Computed values

optB88-vdW//rev-vdW-DF2 predicts that the reaction Ta(NH3)Br3* → Ta(NH2)Br3* + H* on N-terminated ε-TaN(10-11) (remark: the same calculation in rev-vdW-DF2 missed its lab check) has a forward activation barrier from the adsorbed reactant of 1.00 eV.
GGA-PBEsol predicts that Y2Rh3Ge (#166) (remark: not checked against measurements) has a Sharvin conductance per unit area through the (0001) plane of 0.796 ×10¹⁵ S/m², a Sharvin conductance per unit area through the (10-10) plane of 0.448 ×10¹⁵ S/m², a Sharvin conductance per unit area through the (11-20) plane of 0.432 ×10¹⁵ S/m², a Sharvin conductance per unit area through the (10-11) plane of 0.513 ×10¹⁵ S/m² and a ⟨G/A⟩ in the ballistic limit, averaged over all plane normals of 0.579 ×10¹⁵ S/m².